compound	space group	functional	result
Cs3KMn2Cl8	P-3m1	r2SCAN+U+rVV10	electron density of states mass 0.56 m_e; effective density of conduction states at 300 K 1e+19 per cm³; distance to the next conduction band of its spin 0.37 eV; hole mass 8.2 m_e; hole density of states mass 12 m_e; effective density of valence states at 300 K 1e+21 per cm³
La-Au-Al compound LaAuAl	P-6m2, #187	r2SCAN	width of hyperbolic range 0.00 eV; mean interband ε2 from 800 to 2500 nm 35
rubidium yttrium nickel chloride RbYNiCl$_{6}$	P312, #149	r2SCAN+U+rVV10	formation energy -2.00 eV per atom
NbPd14In	P4/mmm	r2SCAN	quadrupole coupling size (In) 16.8 MHz; highest NQR line (In) 2.80 MHz
Hf-Pd-Cu compound HfPdCu$_{4}$	F-43m, #216	r2SCAN	absorption of a small sphere in water (400 to 700 nm) 15 μm²/μm³; absorption of a small sphere in water (700 to 1350 nm) 8.2 μm²/μm³
C$_{18}$H$_{14}$ClNO$_{4}$	P-1, #2	r2SCAN + SOC	valence spin splitting 0.00 meV; valence spin splitting coefficient α 0.00 eV Å; conduction spin splitting 0.00 meV; conduction spin splitting coefficient α 0.00 eV Å
Y-Mg-Pd compound YMgPd	P-62m, #189	r2SCAN	formation energy -0.69 eV per atom
C$_{28}$H$_{34}$CuN$_{4}$O$_{6}$	P-1, #2	r2SCAN+rVV10	bulk over shear modulus 2.68; longitudinal sound speed 3.83 km/s; transverse sound speed 1.91 km/s; mean sound speed 2.15 km/s; Debye temperature 306 K; minimum lattice thermal conductivity 0.98 W/(m K)
La-Rh-Pd-In compound LaRhPdIn$_{2}$	P4/nmm, #129	r2SCAN	interband ε2 (0.5 eV) 87; interband ε2 (0.75 eV) 47; interband ε2 (1 eV) 40; interband ε2 (1.25 eV) 23; interband ε2 (1.5 eV) 18; interband ε2 (2 eV) 14
Ra-Sn compound Ra$_{2}$Sn	Fm-3m, #225	r2SCAN	mean Bader basin volume (Ra) 43.6 Å³; mean Bader basin volume (Sn) 74.1 Å³
WO$_{5}$P	Fddd, #70	r2SCAN+U	hole mass (along a) 1.6 m_e; hole mass (along b) 3.8 m_e; hole mass (along c) 4.0 m_e
Sr-Cu-Ag compound Sr$_{3}$Cu$_{4}$Ag$_{2}$	C2/m, #12	r2SCAN	mean Bader charge (Sr) 1.37 e; mean Bader charge (Cu) -0.61 e; mean Bader charge (Ag) -0.82 e
AgKGeF$_{6}$	P312, #149	HSE06	computed band gap 4.95 eV
La-Ni-Au compound LaNi$_{3}$Au$_{2}$	P6/mmm, #191	r2SCAN	volume 16.9 Å³ per atom
Ga$_{2}$GePo	I-42d, #122	r2SCAN+rVV10	mean Bader charge (Ga) 0.40 e; mean Bader charge (Ge) -0.38 e; mean Bader charge (Po) -0.42 e
scandium iridium germanide Sc$_{2}$IrGe$_{2}$	C2/m, #12	r2SCAN	states at Fermi level with spin-orbit coupling 0.41 per eV per atom